Simulation summary

| formula | symmetry | system | functional | remark | result |
|---|---|---|---|---|---|
| monoclinic Ba2BiNbO6 | #15 | Ge incorporated on the Bi sublattice, 1-in-4 replacement | r²SCAN | - | net spin magnetisation per cell 1 Bohr magnetons; largest single-site spin moment (m_max) 0.150 Bohr magnetons |
| cubic Ba3GeO5 | #215 | Na incorporated on the Ba sublattice, 1-in-12 replacement | r²SCAN | - | net spin magnetisation per cell 1 Bohr magnetons; largest single-site spin moment (m_max) 0.306 Bohr magnetons |
| trigonal KCrS2O8 | #147 | N incorporated on the O sublattice (4-fold site), 1-in-24 replacement | r²SCAN+rVV10 | doubtful: the run may have ended in a false, metastable or unconverged electronic or spin state | net spin magnetisation per cell 10 Bohr magnetons |
| fluorite plutonium dioxide | - | F incorporated on the O sublattice, 1-in-16 replacement | HSE06 | - | net spin magnetisation per cell 33 Bohr magnetons; largest single-site spin moment (m_max) 3.842 Bohr magnetons |
| tetragonal lead titanate | #99 | vanadium incorporated on the Ti sublattice, 1-in-8 replacement | GAM | doubtful: it relaxed to a cell whose proportions differ from the given one's by over 8% | net spin magnetisation per cell 1 Bohr magnetons; largest single-site spin moment (m_max) 1.035 Bohr magnetons |
| monoclinic MgZrTa2O8 | #3 | neutral Mg antisite on the Ta site (site 2 of 2), 24-atom supercell | AK13 | - | net spin magnetisation per cell 3 Bohr magnetons; largest single-site spin moment (m_max) 0.719 Bohr magnetons |
| NaHgBiF6 | P3 | neutral F interstitial, 27-atom cell | r²SCAN | - | net spin magnetisation per cell 1 Bohr magnetons; largest single-site spin moment (m_max) 0.653 Bohr magnetons |
| rhombohedral Mg3MoO6 | #146 | Au incorporated on the Mg sublattice (site 2 of 3), 8.33% Au doping | r²SCAN | - | net spin magnetisation per cell 1 Bohr magnetons; largest single-site spin moment (m_max) 0.462 Bohr magnetons |
| SrBi2Al2O7 | R32 | Si substituting for Al, 1 in 8 | PBEsol+D3 | doubtful | net spin magnetisation per cell 0.500 Bohr magnetons; largest single-site spin moment (m_max) 0.077 Bohr magnetons |
| anatase titanium dioxide | #141 | La incorporated on the Ti sublattice, 1-in-10 replacement | r²SCAN | - | net spin magnetisation per cell 1 Bohr magnetons; largest single-site spin moment (m_max) 0.202 Bohr magnetons |
| orthorhombic ordered In0.25Ga0.25Al0.5N | #38 | neutral In vacancy, 32-atom supercell | SCAN+rVV10 | - | net spin magnetisation per cell 3 Bohr magnetons; largest single-site spin moment (m_max) 0.542 Bohr magnetons |
| monoclinic CdAt3 | #5 | neutral At vacancy (site 1 of 4), 32-atom supercell | PBEsol | - | net spin magnetisation per cell 1 Bohr magnetons; largest single-site spin moment (m_max) 0.135 Bohr magnetons |
| rhombohedral Ba3NiO4 | #167 | Co incorporated on the Ni sublattice, 1-in-4 replacement | rMS-RPBEl | - | net spin magnetisation per cell 8.999 Bohr magnetons; largest single-site spin moment (m_max) 2.385 Bohr magnetons |
| tetragonal Tl3CoCl5 | #140 | Rb incorporated on the Tl sublattice (8-fold site), 1-in-12 replacement | PBEsol | doubtful: it relaxed to a cell whose proportions differ from the given one's by over 8% | net spin magnetisation per cell 12 Bohr magnetons; largest single-site spin moment (m_max) 2.340 Bohr magnetons |
| MgNiO2 | Pmmm | Mn substituting for Ni, 1 in 8 | r²SCAN | - | net spin magnetisation per cell 3 Bohr magnetons; largest single-site spin moment (m_max) 4.188 Bohr magnetons |
| InAl7N8 | Cm | neutral Al vacancy (site 2 of 5), 32-atom cell | PBEsol | doubtful: the moment doesn't fit the electron count, so bands are partly filled on this k-mesh | net spin magnetisation per cell 1.876 Bohr magnetons; largest single-site spin moment (m_max) 0.427 Bohr magnetons |
| hexagonal NbAu2 | #191 | Mn incorporated on the Au sublattice, 1-in-18 replacement | r²SCAN | doubtful | net spin magnetisation per cell 3.006 Bohr magnetons |
| KAuCl4 | P21/c | neutral Au vacancy (site 2 of 2), 24-atom cell | r²SCAN+D3(BJ) | - | net spin magnetisation per cell 1 Bohr magnetons; largest single-site spin moment (m_max) 0.394 Bohr magnetons |
| rhombohedral ordered AlP0.6As0.2Sb0.2 | #160 | O incorporated on the P sublattice (site 2 of 3), 1-in-12 replacement | LDA | doubtful | net spin magnetisation per cell 0.329 Bohr magnetons; largest single-site spin moment (m_max) 0.031 Bohr magnetons |
| langasite-type Ba3Fe3Si2TaO14 | - | neutral Si vacancy, 46-atom supercell | r²SCAN | not the ground state | net spin magnetisation per cell 28 Bohr magnetons; largest single-site spin moment (m_max) 3.879 Bohr magnetons |
| scheelite-type CaMoO4 | I41/a | Cr substituting for Ca, 1 in 4 | BLYP | - | net spin magnetisation per cell 4 Bohr magnetons; largest single-site spin moment (m_max) 3.048 Bohr magnetons |
| B2 iron monoaluminide | - | Hg incorporated on the Al sublattice, 25% Hg doping | r²SCAN+rVV10 | - | net spin magnetisation per cell 9.196 Bohr magnetons; largest single-site spin moment (m_max) 2.509 Bohr magnetons |
| rhombohedral Ga7P6Sb | #160 | neutral P vacancy (site 4 of 6), 42-atom supercell | HSE06 | doubtful | net spin magnetisation per cell 1 Bohr magnetons; largest single-site spin moment (m_max) 0.159 Bohr magnetons |
| wolframite InTaO4 | P2/c | Nb substituting for In, 1 in 4 | r²SCAN | - | net spin magnetisation per cell 2 Bohr magnetons; largest single-site spin moment (m_max) 1.384 Bohr magnetons |
| trigonal Cs2ThCl6 | #164 | neutral Cl vacancy, 27-atom supercell | r²SCAN+rVV10 | - | net spin magnetisation per cell 1 Bohr magnetons; largest single-site spin moment (m_max) 0.280 Bohr magnetons |
| PdSe2O5 | C2/c | In substituting for Se, 1 in 8 | r²SCAN+rVV10 | - | net spin magnetisation per cell 1 Bohr magnetons; largest single-site spin moment (m_max) 0.389 Bohr magnetons |
| tetragonal Ti2Ta2Co | #139 | neutral Ti antisite on the Ta site, 25-atom supercell | PBEsol | doubtful | net spin magnetisation per cell 1.111 Bohr magnetons |
| hexagonal MgMoN2 | #194 | Y incorporated on the Mg sublattice, 1-in-8 replacement | r²SCAN+rVV10 | doubtful: the moment doesn't fit the electron count, so bands are partly filled on this k-mesh | net spin magnetisation per cell 0.874 Bohr magnetons; largest single-site spin moment (m_max) 0.074 Bohr magnetons |
| L12 FePd3 | - | Rh incorporated on the Fe sublattice, 1-in-8 replacement | HSE12s | doubtful | net spin magnetisation per cell 34.68 Bohr magnetons |
| monoclinic NaC2O2 | #14 | N incorporated on the O sublattice (4-fold site), 6.25% N doping | PBEsol | - | net spin magnetisation per cell 1 Bohr magnetons; largest single-site spin moment (m_max) 0.243 Bohr magnetons |
| trigonal Sr3Ga3Si2SbO14 | #150 | Cd incorporated on the Ga sublattice, 11.1% Cd doping | r²SCAN+D4 | - | net spin magnetisation per cell 1 Bohr magnetons; largest single-site spin moment (m_max) 0.218 Bohr magnetons |
| rhombohedral MgNi2SbO6 | #146 | Pd incorporated on the Ni sublattice (site 2 of 2), 1-in-8 replacement | HISS | - | net spin magnetisation per cell 12 Bohr magnetons; largest single-site spin moment (m_max) 1.680 Bohr magnetons |